First-principles data

As measured, Fe2O(PO4) (α, Pnma) has a Néel temperature of 218 K (magnetic measurements). Calculations on Fe2O(PO4) (C2/c, no. 15) (transition: Néel) with HSE06 fit to orders, Monte Carlo yield a Néel point from a fit to magnetic orders with the HSE06 hybrid functional of 354 K.